Computed values

PdH (space group Fm-3m)
functional: DFT-r2SCAN
bulk modulus under hydrostatic pressure: 187 GPa